Calculated properties

r2SCAN+rVV10 run on α-cristobalite SiO2(101) with 4.9 single silanols per nm², reaction O-H* + SiCl4 + MeNH2 → O-SiCl3* + MeNH2·HCl (first ligand exchange), 1.63 nm² cell finished: Si–O interatomic distance for the new bond in the product structure = 1.60 Å
HSE06 run on cubic In2O3, Al substitutional on In adjacent to a N substitutional on O, charge +2, spin 1/2, on the In site with 6 O at a mean 2.19 Å, about C1 symmetry, nucleus: Al with 4 O at 1.85 to 1.96 Å and 1 N at 1.91 Å, part of the defect, 1.91 Å from the atom with the most spin finished: ²⁷Al quadrupolar coupling constant = -5.27 MHz, EFG asymmetry parameter η = 0.62, local spin population from Voronoi analysis = 0.001 electrons, s-projected spin magnetization within the atom's PAW sphere = -0.002 electrons, integrated p spin density inside the atomic PAW sphere = -0.002 electrons, d-orbital spin population in the atom's PAW sphere = 0.002 electrons
r2SCAN on HSE06 geometries run on ordered Hf0.5Zr0.5O2 [Pc], C substitutional on O adjacent to a Si substitutional on Hf, polar orthorhombic phase, Hf and Zr in alternate (001) planes, charge +1, spin 1/2, on the O site with 2 Hf and 1 Zr at a mean 2.11 Å, about C1 symmetry, nucleus: Zr with 7 O at 2.02 to 2.87 Å and 1 C at 2.45 Å, 2.45 Å from the atom with the most spin finished: local spin population from Voronoi analysis = -0.012 electrons
PBEsol on HSE06 geometries run on bixbyite Y2O3, Ge substitutional on Y adjacent to an O interstitial, charge 0, spin 1/2, on the Y site with 6 O at a mean 2.28 Å, about C1 symmetry, nucleus: O with 1 Ge at 1.81 Å and 3 Y at 2.33 to 2.44 Å, 4.92 Å from the atom with the most spin (remark: this charge is never the stable one) finished: a_iso(¹⁷O) = -5.02 MHz, anisotropic ¹⁷O hyperfine coupling constant b (A∥ = a + 2b) = -4.12 MHz, ¹⁷O quadrupole coupling constant = -4.63 MHz, local spin population from Voronoi analysis = 0.024 electrons